formula, symmetry, theory, volume [Å³/atom]
KFe2GeN, Cmcm, DFT (r2SCAN), 16